First-principles data

Within r²SCAN, GaAl3O6 (space group Pna21) (no spin) is found to have a formation enthalpy of -2.98 eV atom⁻¹.
triclinic C28H30O2N8Se8S4 (space group P-1, no. 2) was studied in HSE06+D3, where its formation enthalpy equals 0.04 eV atom⁻¹.